DFT results

| Formula | Symmetry | System | Functional | Remark | Result |
|---|---|---|---|---|---|
| SiC | P6₃mc | interstitial nickel at the basal 30° Shockley partial with an carbon core, 4H polytype, Burgers vector 1/3⟨1-100⟩, line along ⟨11-20⟩, glide plane (0001), core structure: glide set, with its core atoms paired along the line, one defect per 12.3 Å of line | HSE06 on r²SCAN geometries | the same calculation in r2SCAN missed its lab check in Si; the core shifts or is rebuilt, so it depends on the defects' spacing | binding energy to the dislocation (positive if they attract, Fermi level 0.46 eV above the valence band) 1.51 eV; binding energy to the dislocation (positive if they attract, Fermi level 2.39 eV above the valence band) 1.91 eV |
| formation of [NbOF(OH)₃(H₂O)]⁻ and H₂O from [NbO(OH)₄(H₂O)]⁻ and HF in aqueous media | - | - | DLPNO-CCSD(T)/CBS//B3LYP-D4 plus ωB97M-V/SMD solvation with no outer waters | not checked against measurements, and ωB97M-V/SMD's mean absolute error on binding constants is 8.1 log units | log10 of the equilibrium constant at 25 °C 11.2 |
| amorphous In-Ga-Zn oxide (In:Ga:Zn = 2:1:2) | - | O atom (bonded to 3 In and 1 Ga at 1.97 to 2.60 Å), defect-free, quenched sample 3 | r2SCAN meta-GGA | such values missed their lab check; a learned potential made the glass | quadrupole coupling C_Q of ¹⁷O 3.77 MHz; field-gradient asymmetry η 0.66 |
| In(NMe2)3 adsorbed on hydroxylated α-Al2O3(0001), with 15.3 bridging OH per nm² | - | coverage 0.73 per nm², intact | RPBE-D3//r²SCAN+rVV10 | not checked against measurements; counts from the monomer, though the vapour can be largely dimers | adsorption energy (negative if bound) -2.22 eV |
| CuCo2S4 | Fd-3m | r2SCAN structure | r²SCAN + Boltzmann transport with a constant relaxation time | this method missed its lab check on Hall coefficients for a constant mean free path | ordinary weak-field Hall coefficient at 295 K (negative if electron-like) 4.91 ×10⁻¹⁰ m³/C |
| clean W(110) | - | C atom (bonded to H and 2 C, and to 2 W of the surface; one of 2 alike) of intact adsorbed thiophene, coverage 0.88 per nm² | r²SCAN ΔSCF on r²SCAN+rVV10 geometries | not checked against measurements; at best metastable, as a reacted form is lower | core-level C 1s binding-energy shift (relative to C bonded to H and 2 C in gaseous thiophene, after adding the adsorbate-free surface's work function) -1.14 eV; initial-state part of the C 1s shift (relative to C bonded to H and 2 C in gaseous thiophene, after adding the adsorbate-free surface's work function) 1.96 eV; final-state (screening) part of the C 1s shift (relative to C bonded to H and 2 C in gaseous thiophene, after adding the adsorbate-free surface's work function) -3.10 eV |
| polar o-phase of Hf₀.₅Zr₀.₅O₂ (Pca2₁) | - | (111) film at -3% biaxial strain, one quasi-random Hf16Zr16O64 cell, uniform polarization reversal through the tetragonal structure | DFT-LDA | the same calculation in r2SCAN+rVV10 missed its lab check; the tetragonal structure is distorted; real films switch at far lower fields | intrinsic coercive field from the path's steepest slope (forward) 15.2 MV/cm; intrinsic coercive field from the path's steepest slope (backward) 29.9 MV/cm |
| gaseous Ru(O2CH)⁺ | - | triplet, cation of: (formato)ruthenium | r²SCAN-D4//ωB97X-D3(BJ) | - | electronic energy of the quintet relative to the triplet 0.19 eV |
| otherwise bare Si(001)-(2×1) strained −3.0% in plane | - | reaction Cl* + H* → HCl(g) (recombinative desorption) at the two atoms of one dimer (Si-Cl and Si-H), 2.22 nm² cell | r²SCAN+rVV10 | this method missed its lab check on barriers; no saddle was found | activation barrier 2.85 eV |
| a-SiO₂ with an OH site density of 4.1 sites/nm² | - | reaction Mo(CO)6 → Mo(CO)5* + CO at a full inhibitor layer of HCOOH (bound by HCOOH + OH* → CHO2* + H2O; 4.1 per nm²), 1.45 nm² cell | rev-vdW-DF2//r²SCAN+rVV10 | not checked against measurements; an unconfirmed saddle; one patch of a glass that a learned potential made; the slab has a lower form | transition-state energy (relative to the separated reactants) 1.06 eV; activation barrier (from the adsorbed state) 1.50 eV; shift of the transition-state energy by the inhibitor (inhibited less uninhibited surface, each at its best site) 0.54 eV |
| gaseous CBr2I | - | name: dibromoiodomethyl radical | CCSD(T)//ωB97X-D3(BJ) | not checked against measurements | vertical ionization energy 7.82 eV; vertical electron affinity 1.15 eV; adiabatic electron affinity 2.42 eV; anion vertical detachment energy 3.22 eV |
| dissociative electron attachment to gas-phase MgH(OH) producing MgH⁻ and OH | - | - | r²SCAN-D4//ωB97X-D3(BJ) | not checked against measurements | thermochemical threshold energy at 0 K 3.83 eV |
| low-density amorphous InGaZnO₄ (4.75 g/cm³) | - | Zn atom (bonded to 5 O at 1.98 to 2.26 Å), defect-free, quenched sample 8 | LAK on r²SCAN geometries | such values missed their lab check; a learned potential made the glass | quadrupole coupling C_Q of ⁶⁷Zn 21.7 MHz |
| neutral S atom interacting with a neutral Zr atom in vacuum | - | lowest electronic state found, relative to the separate atoms | scalar-relativistic MP2 | not checked against measurements | interaction energy (0.2 Å apart) 11613.9 eV; interaction energy (0.25 Å apart) 7107.8 eV; interaction energy (0.3 Å apart) 4646.9 eV; interaction energy (0.35 Å apart) 3222.5 eV; interaction energy (0.4 Å apart) 2327.4 eV; interaction energy (0.45 Å apart) 1671.1 eV |
| monoclinic HfO₂ (P21/c) | - | clamped to the polar phase's (101) plane at 0% biaxial strain, in its own lowest orientation | DFT (PBEsol) | not checked against measurements; the monoclinic phase is strongly distorted; linear only in small fields; functionals disagree widely | mean static permittivity (at fixed strain) 158.4; static permittivity normal to the film (at fixed strain, with its long axis at about 45° to the film's normal, its twofold axis in the film's plane and the normal within its acute angle) 88.1; lowest principal static permittivity (at fixed strain) 17.1; middle principal static permittivity (at fixed strain) 31.0; highest principal static permittivity (at fixed strain) 427.2 |
| InAs:Si (F-43m, [Si] = 1.1×10²¹ cm⁻³, 6.25% of the As sublattice) | - | periodic array of neutral dopants, at the undoped r2SCAN+rVV10 lattice, no spin-orbit coupling | LAK on r²SCAN geometries | the same calculation in HSE06 missed its lab check | calculated change in the band gap on doping (between the host-like band edges) 0.021 eV |